First-principles data

| compound | case | method | remark | electronic reaction energy [eV] | reaction free energy with each gas at 1 bar (200 °C) [eV] | reaction free energy with each gas at 1 bar (300 °C) [eV] | reaction free energy with each gas at 1 bar (400 °C) [eV] |
|---|---|---|---|---|---|---|---|
| the reaction Mo(C6H6)2(g) + 2 SiH4(g) → MoSi2(s) + 2 C6H6(g) + 4 H2(g) | - | RPBE//rev-vdW-DF2 | this method missed its lab check, putting depositions too far uphill | -3.25 | -5.01 | -5.36 | -5.71 |
| reaction 2 Ru(C6H6)(chd)(g) + 9 SiH2Cl2(g) → Ru2Si3(s) + 4 C6H6(g) + 6 SiHCl3(g) + 8 H2(g) | chd: 1,3-cyclohexadiene | r2SCAN+rVV10//rev-vdW-DF2 | this method missed its lab check, putting depositions too far uphill | -5.69 | -9.96 | -10.71 | -11.47 |
| Ru(CO)4(g) = Ru(s) + 4 CO(g) | - | r2SCAN+rVV10//rev-vdW-DF2 | this method missed its lab check, putting depositions too far uphill | 2.05 | -0.07 | -0.47 | -0.86 |
| reaction 9 NiSi2(s) + Ni(tmeda)Cl2(g) → 1/2 Si3N4(s) + 10 NiSi(s) + 6 SiC(s) + 1/2 SiCl4(g) + 8 H2(g) | tmeda: tetramethylethylenediamine | optB88-vdW//rev-vdW-DF2 | this method missed its lab check, putting depositions too far uphill | -8.16 | -13.84 | -14.64 | -15.46 |
| the reaction Ir(C2H4)2Cp(g) + 5/2 CH3CH(CH3)OH(g) → Ir(s) + 5/2 CH3C(CH3)O(g) + 9/2 C2H4(g) | - | rev-vdW-DF2 | this method missed its lab check, putting depositions too far uphill | 1.64 | -1.68 | -2.29 | -2.90 |
| reaction 4/3 Al(N(CH3)2)3(g) + 1/2 [RhCl(CO)2]2(g) → RhAl(s) + 1/3 AlCl3(g) + 4 CH3NCH2(g) + 2 CO(g) + 2 H2(g) | - | r2SCAN+rVV10//rev-vdW-DF2 | this method missed its lab check, putting depositions too far uphill | 4.73 | -0.66 | -1.61 | -2.56 |
| reaction Co(acac)2(g) + 3 AlH(CH3)2(g) → CoAl(s) + 2 AlH2(CH3)(g) + 2 CH2CCHCCH(g) + 4 CO(g) + 17/2 H2(g) | acac: acetylacetonate | optB88-vdW//rev-vdW-DF2 | this method missed its lab check, putting depositions too far uphill | 14.80 | 4.57 | 2.88 | 1.18 |
| reaction 2 MoO2Cl2(g) → Mo(s) + MoCl4(g) + 2 O2(g) | - | optB88-vdW//rev-vdW-DF2 | this method missed its lab check, putting depositions too far uphill | 10.42 | 9.68 | 9.54 | 9.39 |
| reaction 7 Al(CH3CH(CH2)CH3)3(g) + Ti(N(CH3)2)4(g) → Al3Ti(s) + 4 Al(CH3CH(CH2)CH3)2(N(CH3)2)(g) + 13/2 CH3CH(CH3)CH3(g) + 13/2 CH3C(CH2)CH3(g) | - | RPBE//rev-vdW-DF2 | this method missed its lab check, putting depositions too far uphill | -3.63 | -10.14 | -11.44 | -12.71 |
| reaction 2 TaCl5(g) + 13/2 [AlH(CH3)2]2(g) → Ta2Al(s) + 5 Al(CH3)3(g) + 4 Al(CH3)2Cl(g) + 3 Al(CH3)Cl2(g) + 13/2 H2(g) | - | r2SCAN+rVV10//rev-vdW-DF2 | this method missed its lab check, putting depositions too far uphill | 0.48 | -7.11 | -8.57 | -10.04 |
| reaction 3 Ir(C2H4)2Cp(g) + 5 SiH4(g) → Ir3Si5(s) + 3 CpH(g) + 6 C2H4(g) + 17/2 H2(g) | - | r2SCAN+rVV10//rev-vdW-DF2 | this method missed its lab check, putting depositions too far uphill | -5.99 | -12.26 | -13.48 | -14.70 |
| reaction NiCp(NO)(g) + 2 SiH3N(CH3)2(g) → NiSi2(s) + 2 CH3NCH2(g) + 2 C2H2(g) + CO(g) + 9/2 H2(g) + 1/2 N2(g) | - | rev-vdW-DF2 | this method missed its lab check, putting depositions too far uphill | 4.95 | -0.41 | -1.36 | -2.32 |
| reaction 2 Co(tmeda)Cl2(g) + SiHCl3(g) + 3 H2(g) → Co2Si(s) + 2 tmeda(g) + 7 HCl(g) | tmeda: tetramethylethylenediamine | optB88-vdW//rev-vdW-DF2 | this method missed its lab check, putting depositions too far uphill | 2.97 | 0.76 | 0.34 | -0.07 |
| reaction TiBr4(g) + 3/2 SiH3Cl(g) → TiSi(s) + 1/2 SiHCl3(g) + 4 HBr(g) | - | RPBE//rev-vdW-DF2 | this method missed its lab check, putting depositions too far uphill | 3.22 | 2.03 | 1.80 | 1.57 |
| reaction Rh(EtCp)(cod)(g) + 81/4 O2(g) → Rh(s) + 15 CO2(g) + 21/2 H2O(g) | cod: 1,5-cyclooctadiene | RPBE//rev-vdW-DF2 | this method missed its lab check, putting depositions too far uphill | -82.68 | -84.99 | -85.57 | -86.15 |
| reaction Ni(dmap)2(g) + SiH3N(CH3)2(g) → NiSi(s) + 2 CH3N(CH3)CH2C(CH3)O(g) + CH3NCH2(g) + 3 H2(g) | dmap: 1-dimethylamino-2-propoxide | rev-vdW-DF2 | this method missed its lab check, putting depositions too far uphill | 1.30 | -2.30 | -2.93 | -3.57 |
| reaction 3 Mo(CO)6(g) + 2 SiH2I2(g) → Mo3Si(s) + SiI4(g) + 18 CO(g) + 2 H2(g) | - | RPBE//rev-vdW-DF2 | this method missed its lab check, putting depositions too far uphill | 12.53 | 0.92 | -1.28 | -3.45 |
| reaction Ru(acac)2(CO)2(g) + 4/3 Al(CH3)3(g) → RuAl(s) + 1/3 Al(acac)(CH3)2(g) + 5/3 CH3CCC(CH3)O(g) + 17/6 CO(g) + 5/2 CH4(g) + 5/6 H2O(g) | acac: acetylacetonate | rev-vdW-DF2 | this method missed its lab check, putting depositions too far uphill | 3.45 | -1.02 | -1.88 | -2.72 |
| reaction Ti(N(CH3)2)3Cp(g) + Si2Cl6(g) + 4 H2(g) → TiSi2(s) + 3 CH3NCH2(g) + 5/2 C2H4(g) + 6 HCl(g) | - | RPBE//rev-vdW-DF2 | this method missed its lab check, putting depositions too far uphill | 6.64 | 2.07 | 1.17 | 0.28 |
| reaction Sc(Me-amd)3(g) + 3/2 [AlI3]2(g) + 3 H2(g) → Al3Sc(s) + 3 CH3CHNCH3(g) + 3 HCN(g) + 9 HI(g) | Me-amd: N,N'-dimethylacetamidinate | r2SCAN+rVV10//rev-vdW-DF2 | this method missed its lab check, putting depositions too far uphill | 19.12 | 11.37 | 9.98 | 8.59 |
| the reaction CoCp(CO)2(g) + 2/3 Si3H8(g) → CoSi2(s) + 5/2 C2H2(g) + 2 CO(g) + 8/3 H2(g) | - | rev-vdW-DF2 | this method missed its lab check, putting depositions too far uphill | 5.11 | 1.19 | 0.47 | -0.26 |
| reaction IrCp(CO)2(g) + 3/2 Al(CH3)2Cl(g) → IrAl(s) + 1/2 AlCl3(g) + CpH(g) + 3/2 C2H2(g) + 2 CO(g) + 5/2 H2(g) | - | optB88-vdW//rev-vdW-DF2 | this method missed its lab check, putting depositions too far uphill | 4.33 | 0.86 | 0.27 | -0.33 |
| reaction Ta((CH3)3CN)(N(CH3)2)3(g) + 2/3 Si3H8(g) → TaSi2(s) + CH3C(CH2)CH3(g) + 2 CH3NCH2(g) + 2 HCN(g) + 37/6 H2(g) | - | RPBE//rev-vdW-DF2 | this method missed its lab check, putting depositions too far uphill | 5.31 | -1.92 | -3.18 | -4.45 |
| net deposition reaction NbI5 (g) + 13⁄4 Si3H8 (g) -> NbSi2 (s) + 5⁄2 SiH2I2 (g) + 21⁄4 SiH4 (g) | - | optB88-vdW//rev-vdW-DF2 | this method missed its lab check, putting depositions too far uphill | -2.05 | -3.76 | -4.07 | -4.37 |
| reaction Ir(CH2CHCHCH2)Cp(g) → Ir(s) + 25/4 C(s) + 11/4 CH4(g) | - | RPBE//rev-vdW-DF2 | this method missed its lab check, putting depositions too far uphill | -4.21 | -5.20 | -5.38 | -5.56 |
| reaction Ni(tmeda)Cl2(g) + 11/3 AlH3(N(CH3)3)(g) → NiAl3(s) + 2/3 AlCl3(g) + tmeda(g) + 11/3 N(CH3)3(g) + 11/2 H2(g) | tmeda: tetramethylethylenediamine | rev-vdW-DF2 | this method missed its lab check, putting depositions too far uphill | -2.95 | -7.00 | -7.77 | -8.55 |
| the reaction Ru(Me-amd)2(CO)2(g) + 1/3 Si3H8(g) → RuSi(s) + 2 CH3NCCH2(g) + 2 HCN(g) + 2 CO(g) + 13/3 H2(g) | Me-amd: N,N'-dimethylacetamidinate | RPBE//rev-vdW-DF2 | this method missed its lab check, putting depositions too far uphill | 6.06 | -1.07 | -2.31 | -3.56 |
| the reaction RhF6(g) + 5 SiH2I2(g) → RhSi(s) + 3/2 SiF4(g) + 5/2 SiI4(g) + 5 H2(g) | - | r2SCAN+rVV10//rev-vdW-DF2 | this method missed its lab check, putting depositions too far uphill | -17.35 | -18.52 | -18.73 | -18.96 |
| reaction Ru(C6H6)(chd)(g) + 6 AlH3(N(CH3)3)(g) → RuAl6(s) + 2 C6H6(g) + 6 N(CH3)3(g) + 10 H2(g) | chd: 1,3-cyclohexadiene | RPBE//rev-vdW-DF2 | this method missed its lab check, putting depositions too far uphill | -4.79 | -11.72 | -13.03 | -14.36 |
| Ni(CO)4(g) = Ni(s) + 4 CO(g) | - | rev-vdW-DF2 | this method missed its lab check, putting depositions too far uphill | 2.85 | 0.69 | 0.28 | -0.12 |
| reaction 2 Ir(EtCp)(cod)(g) + 9 Al(N(CH3)2)3(g) → Ir2Al9(s) + 27 CH3NCH2(g) + 15 C2H4(g) + 9/2 H2(g) | cod: 1,5-cyclooctadiene | r2SCAN+rVV10//rev-vdW-DF2 | this method missed its lab check, putting depositions too far uphill | 41.59 | 9.52 | 3.70 | -2.12 |
| the reaction 11/3 TiSi2(s) + Ti(CH3)2Cp2(g) → 22/3 SiC(s) + 14/3 TiC(s) + 8 H2(g) | - | r2SCAN+rVV10//rev-vdW-DF2 | this method missed its lab check, putting depositions too far uphill | -6.89 | -11.80 | -12.46 | -13.13 |